{"compound": "aqueous-phase [Y(C₆H₅O₇)(H₂O)₅]", "system": "dodecahedral, singlet, ligand bound by 1 alcohol OH and 2 carboxyl O, protonated at coordinated alcohol O; ligand, in any protonation state: citrate", "method": "ωB97M-V/SMD//B3LYP-D4 with no outer waters", "HOMO energy [eV]": -9.682, "LUMO energy (may be a diffuse state) [eV]": 0.474, "continuum solvation energy [kJ/mol]": -469.1, "dipole moment [D]": 36.19}